TiN (100), bare, bis(ethylcyclopentadienyl)ruthenium adsorbed on a full inhibitor layer of 1-hexyne (bound by BuCCH → C6H9* + ½ H2; 5.6 per nm²), surface cell area 1.78 nm², p = 10 Pa
functional: transition-state theory on rev-vdW-DF2//r2SCAN+rVV10
remark: not checked against measurements; with estimated vibrations
log10 of the equilibrium fractional coverage by the intact molecule at 250 °C, ignoring reactions: -10.5

amorphous Si3N4 with 4.3 NH2 and 4.3 NH per nm², ethanol adsorbed, 1.16 nm² cell, gas at 10 Pa
functional: transition-state theory on HSE06-D3(BJ)//r2SCAN+rVV10
remark: not checked against measurements; one patch of a glass that a learned potential made; the slab has a lower form
log10 of the equilibrium fractional coverage by the intact molecule at 250 °C, ignoring reactions: -4.6

clean (0001) facet of Ru, tricarbonyl(trimethylenemethane)ruthenium adsorbed on a full inhibitor layer of trimethoxy(propyl)silane (bound by Si(nPr)(OMe)3 → SiC6H15O3* + ½ H2; 1.9 per nm²), surface cell area 1.57 nm², p = 10 Pa
functional: transition-state theory on optB88-vdW//r2SCAN+rVV10
remark: not checked against measurements; with estimated vibrations
log10 of the equilibrium fractional coverage by the intact molecule at 250 °C, ignoring reactions: -8.2

hydroxylated m-ZrO2(-111) with 4.5 bridging OH/nm², MoCl5 adsorbed on a full inhibitor layer of trimethoxy(propyl)silane (bound by Si(nPr)(OMe)3 + H* → SiC5H13O2* + CH4O; 2.3 per nm²), surface cell area 1.33 nm², p = 10 Pa
functional: transition-state theory on optB88-vdW//r2SCAN+rVV10
remark: not checked against measurements; with estimated vibrations
log10 of the equilibrium fractional coverage by the intact molecule at 400 °C, ignoring reactions: -9.4